Simulation summary

Task: estimate the HSE06 on r²SCAN geometries result for boron interstitial at the Lomer edge dislocation in C [Fd-3m, #227] (Burgers vector 1/2⟨110⟩, line along ⟨110⟩, glide plane (001), core structure: 5/7 ring, one defect per 10.1 Å of line) (remark: not checked against measurements; the crystal between the cell's cores is strongly sheared).
Answer: thermodynamically stable defect charge state at the core, midgap Fermi level -1 e, equilibrium charge state q in the bulk for EF = E_VBM + Eg/2 -1 e, charge transition level ε(+1/0) at the dislocation core, relative to the bulk VBM 0.35 eV, charge transition level ε(0/-1) at the dislocation core, relative to the bulk VBM 1.79 eV, charge transition level ε(-1/-2) at the dislocation core, relative to the bulk VBM 3.81 eV and ε(+1/0) − E_VBM in the bulk 1.15 eV

Task: estimate the LC-ωPBE-D3(BJ)/SMD//B3LYP-D4 result for the silicon nitride wet-etch step in which H2O cleaves the Si-N bond of the model cluster Si(NHSiH3)(NH2)2-NHSiH3 in aqueous solution (associative mechanism, in pure water, 3 extra water molecules treated explicitly) (remark: this method missed its lab check).
Answer: Gibbs free energy of the third intermediate (adduct) relative to the separated reactants at 25 °C 35.7 kJ mol⁻¹

Q: What does rev-vdW-DF2 on r²SCAN+rVV10 geometries give for one N atom on freestanding h-BN monolayer with a 6-atom vacancy cluster (one hexagon) (in its as-landed position)?
A: The net spin magnetisation is 1 μ_B.

Task: estimate the r2SCAN result for an As atom occupying an Al lattice site (As_{Al}) in corundum (Al2O3) (net magnetization 0 μB (q = +2), 1 μB (q = +1)) (remark: one charge is never the lowest (negative U); such values missed their lab check).
Answer: Franck–Condon energy EFC in final charge state +2, from the ground-state geometry of initial charge state +1 1.82 eV, HR factor, q = +2, starting at the q = +1 geometry 24, effective mode energy in charge state +2, one-dimensional +2/+1 configuration coordinate 71 meV, Franck–Condon energy EFC in final charge state +1, from the ground-state geometry of initial charge state +2 2.05 eV, HR factor, q = +1, starting at the q = +2 geometry 28 and effective mode energy in charge state +1, one-dimensional +2/+1 configuration coordinate 68 meV

Q: What does r²SCAN+rVV10 give for a shorted capacitor of polar (Pca21) Hf0.5Zr0.5O2 (111) between Ir(111) electrodes (6 cation planes thick, ordered alloy, fcc Ir strained to fit the film, abrupt single-domain model, polarization counted from cubic fluorite, polarized from bottom to top, with one O vacancy just above cation plane 1 from the bottom (by its place in the cubic fluorite), on a site that is threefold in the bulk, one per 45 Å², neutral cell, planes counted from the interface that the polarization points away from) (remark: not checked against measurements)?
A: The mean Bader charge per cation in cation plane 1 is 2.53 e, the mean Bader charge per cation in cation plane 2 is 2.67 e, the mean Bader charge per cation in cation plane 3 is 2.67 e, the mean Bader charge per cation in cation plane 4 is 2.67 e, the mean Bader charge per cation in cation plane 5 is 2.67 e and the mean Bader charge per cation in cation plane 6 is 2.55 e.

Task: estimate the RPBE//r²SCAN+rVV10 result for the etch step (*N)2(*NH)SiF + HF(g) → (*N)2SiF2···*NH2 (HF adding across the Si-N back bond (to *NH), with a neighbouring group of the surface as the proton's relay) on β-Si3N4(0001) with 6.0 OH and 6.0 NH per nm² (1.50 nm² cell) (remark: not checked against measurements; the surface is metastable, as it has a lower form).
Answer: adsorption energy E_ads before reaction (negative = exothermic) -0.30 eV

Q: What does r2SCAN give for the bound C–vacancy pair, with the vacancy on the N site, in WN [Pm-3m, #221] (remark: not checked against measurements)?
A: The log10 of the vacancy concentration per host atom required to trap 50% of the C at 100 °C is -15.5, the log10 of the vacancy concentration per host atom required to trap 50% of the C at 400 °C is -8.9 and the log10 of the vacancy concentration per host atom required to trap 50% of the C at 800 °C is -5.9.

Task: estimate the transition-state theory on r²SCAN+rVV10 result for the reaction Si-N + HBr → Si-Br + H-N of one molecule with one Si-N bond in Hf2Si2O5N2 in the amorphous state (one site chosen for a low TS energy: bond length 1.78 Å, Si under attack bound to 2 O and 2 N, departing N bound to 1 Si and 3 Hf at 98°, 112° and 136° from the bond) (remark: not checked against measurements; a learned potential made the glass; other bonds change too; may be several orders of magnitude too high; the search is unsure in glasses with a metal; the highest of 2 saddles; includes the molecule's move from another atom, where it may react more easily; rough, as the saddle's unstable mode wasn't resolved; a higher saddle may lie on the way; no tunnelling or back reaction).
Answer: decadic logarithm of the rate coefficient in s⁻¹ for a molecule in the site neighbouring the bond at 25 °C -15.0

Q: What does PBEsol give for germanium diffusion along the coincidence-site-lattice interface between iridium (111) and titanium-terminated TiN(111) (16:13 coincidence cell, rotation angle 13.9°, TiN strained by 0.8% and 0.8%) (remark: the same calculation in r2SCAN missed its lab check; an idealized interface; metastable, as the host can rebuild around the defect)?
A: The ΔE for moving the solute from its most stable bulk Ir site to the segregation site (negative = downhill) is -0.24 eV.

Q: What does RPBE//rev-vdW-DF2 give for the reaction Ru(CO)2* → Ru(CO)* + CO* on Ru/Si-terminated CsCl-type RuSi(110) precovered with 8.2 SiCl per nm² (0.97 nm² surface supercell) (remark: this method puts whole depositions too far uphill; the surface itself rearranges; the layer rearranges into a higher form than its reference, and a lower one may exist; the layer rearranges into a lower form than its reference; the layer has a lower arrangement that the search missed; the search may have missed a lower arrangement of the layer; the layer is metastable)?
A: The reaction energy for separately adsorbed reactants and products is -2.69 eV.

Task: estimate the r²SCAN+rVV10 result for a Ti atom (in Cl3Ti; bonded to 3 Cl, and to 2 Ge and 2 Si of the surface) of reacted TiCl4 (split into Cl3Ti (on Ge and Si) and Cl (on Si)) on clean, dimerized Si0.5Ge0.5(100) with p(2x2) dimer buckling (surface concentration Γ = 0.82 nm⁻²) (remark: one random arrangement of the alloy; other products may be lower).
Answer: shortest Ti–Cl bond length 2.20 angstrom, distance from Ti to its farthest bonded Cl neighbor 2.50 angstrom, length of the shortest bond from titanium to surface germanium 2.57 angstrom, length of the longest bond from titanium to surface germanium 2.67 angstrom, length of the shortest bond from titanium to surface silicon 2.95 angstrom and length of the longest bond from titanium to surface silicon 3.07 angstrom

Q: What does HSE06 on r²SCAN+rVV10 geometries give for antipolar orthorhombic ZrO2 (Pbca) with Al substituting 12.5% of cation sites and 3.12% compensating O-site vacancies, dopants ordered plane by plane into adjacent cation planes perpendicular to the polar phase's c axis (relaxed lattice, Zr28Al4O62 simulation cell) (remark: not checked against measurements; the polar phase is strongly distorted)?
A: The energy of the highest filled state with respect to the polar Pca2_1 phase's, with the anions as the alignment reference is 0.01 eV and the conduction-band offset relative to the polar Pca21 phase (anion-aligned) is -0.06 eV.